DFT results

RuZrLiAs (No. 216) by PBEsol => calculated minimum direct energy gap 1.402 eV
BiVO5 (No. 15), +1.5% equibiaxial strain in (001), other strain components zero by r2SCAN50+SOC => calculated minimum direct energy gap 5.288 eV
YTeF (No. 63) by HSE06 => volume 25 Å^3/atom
GaIn2TeSe2 (No. 156), -0.8% strain applied along the [11-20] axis by r2SCAN+D3(BJ) => volume 30 Å^3/atom
TiSn2S3Se3 (No. 146) by HSEsol => calculated minimum direct energy gap 1.170 eV
Lu2S3 (No. 11) by HSE06 => S–neighbour distance averaged over the 3 closest atoms 2.663 Å
AlCuLu (No. 194) by HSE06 => ΔEf -0.4 eV/atom
MoW2Si (No. 40), at the lattice parameters of V2MoSi by r2SCAN+SOC => DOS within ~0.2 eV of EF 0.377 states/eV per atom
SnTaSe2 (No. 187) by HSE12s => DOS within ~0.4 eV of EF 0.355 states/eV per atom
PbZr2Ca2GeO10 (No. 1) by LDA => ΔEf -2.8 eV/atom
W2SiP (No. 99) by PBEsol => DOS within ~0.2 eV of EF 0.280 states/eV per atom, average band velocity magnitude at EF 6.272 10⁵ m/s, shear modulus (VRH average) 176.1 GPa, VRH Young's modulus 429.3 GPa, elastic constant C11 435.1 GPa, elastic constant C12 177.5 GPa
La2PdZnAs2O2 (P-4m2), +0.8% biaxial strain in the (110) plane by LDA => DOS within ~0.2 eV of EF 0.462 states/eV per atom
TiCs2Br5I (No. 107) by PBEsol (remark: without LO-TO splitting) => highest optical phonon frequency at Γ 251 cm-1
AlTlSrTeSe3 (No. 39) by r2SCAN (remark: doubtful) => ε(0) 15
SnAgBa (No. 129) by HSE06 => calculated band gap 0.0 eV
SnAg3 (No. 139) by PBEsol => DOS within ~0.2 eV of EF 0.281 states/eV per atom, average band velocity magnitude at EF 9.337 10⁵ m/s, direction-averaged Drude plasma frequency 6.928 eV, ab-plane unscreened plasma frequency 7.253 eV, bare c-axis plasma frequency ωp,c 6.227 eV, orientation-averaged ρλ product 11.03 10⁻¹⁶ Ω m²
Sn2Hg2ZnS5 (R3m) by HLE17 (remark: doubtful) => me* 1.07 mₑ
GaP by PBEsol => ν (Hill average) 0.241, estimated Vickers hardness (empirical correlation) 8.084 GPa, isotropic aggregate VP 6.136 km s⁻¹, vt (polycrystal) 3.585 km s⁻¹, Debye temperature from elastic constants 435.6 K; vs experimental value: Poisson's ratio = 0.31 (single crystal), Knoop hardness = 9.45 GPa (25 g load, varies by ±1550 MPa with indenter orientation), longitudinal speed of sound = 6.32 km/s (298 K), transverse speed of sound = 3.75 km/s, Debye temperature = 456 K (zincblende)
BaSr2SiO5 (Fmmm) by r2SCAN (remark: doubtful) => hole eff. mass (directional harmonic avg.) 1.098 mₑ
AuCuLa10 (No. 139) by r2SCAN => ρ_calc 6.942 g/cc, average nearest-neighbour interatomic distance 3.439 Å, unit-cell edge length a 5.320 Å, length of lattice vector c 27.88 Å, Au–neighbour distance averaged over the 8 closest atoms 3.203 Å, Cu–neighbour distance averaged over the 8 closest atoms 3.203 Å
Lu2SbTe (No. 160) by mBEEF (remark: doubtful: the cell isn't fully relaxed) => volume 27 Å^3/atom
AuPdYMg (No. 216) by sX-LDA => calculated band gap 0.0 eV
CdScCsCl6 (No. 149) by r2SCAN => ε(0) 7
Cu6PdRh (No. 123) by r2SCAN => phonon-limited basal-plane resistivity at 300 K 7.469 μΩ-cm, c-axis resistivity due to electron-phonon scattering at 300 K 6.853 μΩ-cm, electron-phonon coupling constant λ 0.233, electron MFP at 300 K 15.15 nm